SrNiPdSi (P-6m2) / SCAN (remark: doubtful: it includes the strain energy of another functional's geometry) / energy relative to the R3m phase: 0.17 meV per atom
CaInI3 (Cmcm) / hybrid DFT (HSE06) (remark: doubtful: it includes the strain energy of another functional's geometry) / energy relative to the R3m phase: -50.96 meV per atom
rock-salt tin carbide / WC (remark: doubtful: it includes the strain energy of another functional's geometry) / energy relative to the R3m phase: 448.2 meV per atom
GaSCl (P3m1) / rev-vdW-DF2 / energy relative to the R3m phase: 1.36 meV per atom
AgBiTe2 (R-3m), started as P-3m1 / RPA@r²SCAN (remark: doubtful: it includes the strain energy of another functional's geometry) / energy relative to the R3m phase: -176.8 meV per atom
SrBi2S4 (Cmcm) / rev-vdW-DF2 / energy relative to the R3m phase: -200.2 meV per atom
1T-niobium disulfide / PET-OMAD-S (machine-learned potential) (remark: doubtful: it includes the strain energy of another functional's geometry) / energy relative to the R3m phase: 32.62 meV per atom
HgSbAs (P3m1) / HSE12s (remark: doubtful: it includes the strain energy of another functional's geometry) / energy relative to the R3m phase: 0.54 meV per atom
FeCu2Al4 (R-3m) / MACE-MPA-0 (machine-learned potential) / energy relative to the R3m phase: -36.00 meV per atom
wurtzite indium nitride (P63mc) / hybrid DFT (HSE06) (remark: doubtful: it includes the strain energy of another functional's geometry) / energy relative to the R3m phase: -9.22 meV per atom
4H-silicon carbide (P63mc), P63mc starting geometry (form 2) / GFN1-xTB (tight binding) / energy relative to the R3m phase: 4.20 meV per atom
zinc tin nitride (ZnSnN2) (P21/c) / rev-vdW-DF2 / energy relative to the R3m phase: -34.98 meV per atom
zirconium diiodide (ZrI2) (P-3m1) / PET-MAD-S 1.6 (machine-learned potential) (remark: doubtful: it includes the strain energy of another functional's geometry) / energy relative to the R3m phase: 99.58 meV per atom